Calculated properties

formula & symmetry & system & functional & IP [eV] \\
\hline
CaI2 & R-3m & 2D slab, 2 layers & rVV10 & 6.68 \\
InGaP2 (11-20) & R-3m & 9.9 Å film & HSE & 5.14 \\
Rb2PdBr4Cl2 (101) & I4/mmm & 17.6 Å film & GGA-PBEsol & 6.00 \\
SiP & R-3m & 2D slab, 2 layers & DFT-LDA & 5.41 \\